Simulation summary

At the PBEsol level, the 180° domain wall on (100) in polar orthorhombic (Pca21) HfO2 (with the tetragonal pattern kept and the polar layers shifted by half a cell, at -1% biaxial strain across the polar axis) (remark: not checked against measurements; the functionals may have ended in unlike forms of the wall) shows a wall energy of 500.8 mJ/m².

According to r2SCAN, the 180° domain wall on (100) in polar orthorhombic (Pca21) Zr0.75Hf0.25O2 (with the tetragonal pattern reversed and the polar layers in register, cations ordered with one Hf in each 12-atom cell) (remark: not checked against measurements; the functionals may have ended in unlike forms of the wall; a lower form on the path isn't counted) has a wall energy of 264.7 mJ/m².